Task: estimate the r2SCAN+D3(BJ)-ATM result for Rh3Cu6InSn2 (C2/m).
Answer: E_form -0.2 eV per atom

Q: What does PET-MAD-S 1.6 (machine-learned potential) give for Ir5LiAl4 (P4/mmm, No. 123)?
A: The E_form is -0.9 eV per atom.

Task: estimate the DFT (LDA) result for TiSi4C5 (Cm, No. 8) (remark: doubtful: it includes the strain energy of another functional's geometry).
Answer: E_form 0.5 eV per atom

Task: estimate the r2SCAN+D4 result for Bi4AsPSe3S (Cm) (remark: doubtful: it includes the strain energy of another functional's geometry).
Answer: E_form -0.3 eV per atom

Q: What does DFT-r2SCAN give for HgCd2Zn3Te6 (P3m1, No. 156)?
A: The E_form is -0.5 eV per atom.

Q: What does MACE-MPA-0+D3(BJ) (machine-learned potential) give for wurtzite beryllium sulfide?
A: The E_form is -1.1 eV per atom.
Experimentally, BeS (F-43m) has a formation enthalpy of -233.9 kJ/mol (298 K).

Task: estimate the BEEF-vdW result for ScAgTe2 (R3m, No. 160).
Answer: E_form -0.8 eV per atom

Q: What does PET-OMAD-S (machine-learned potential) give for CaLaAl2Si2 (P-3m1, No. 164)?
A: The E_form is -0.5 eV per atom.